HSE06 gives C on O's site in MgO (Fm-3m) (neutral, 2 unpaired electrons) an on-site force constant of C along the softest direction of 13.4 eV/Å², an intermediate principal on-site spring constant k_mid of carbon of 13.4 eV/Å² and an on-site force constant of C along the stiffest direction of 15.9 eV/Å².